DFT results

We ran r2SCAN meta-GGA on V_O–2F complex near the interface of a-Al2O3 on a-InGaZn4O7 (0.2 Å into the amorphous InGaZn4O7 from interface 2) (remark: one site in one model; not checked against measurements) and found that its binding energy of 2 F relative to free atoms (positive = bound), in charge state 0 before and after is 10.65 eV. When an O atom (bonded to 2 In and 1 Ga; 3.37 Å from the defect) at an O vacancy holding one H (charge -1; as H on metal; the missing O was bonded to 2 In and 1 Ga; nearest metals In at 1.4 Å, In at 1.9 Å, Ga at 2.2 Å, In at 3.4 Å and In at 3.4 Å) in amorphous In-Ga-O with In:Ga = 2:1 is calculated with LAK on r2SCAN geometries (remark: such values missed their lab check; a learned potential made the glass; metals trap two of the electrons, and in HSE06 such forms are almost never as stable as charge +1), the C_Q(¹⁷O) is 5.31 MHz.